crystal & symmetry & case & functional & result \\
\hline
Ca2Pd2Bi & Fdd2 & (010) surface & r²SCAN & work function 3.29 eV \\
Ba2CoO3 & Immm & - & r2SCAN+rVV10 & net magnetic moment 0.00 μB/atom \\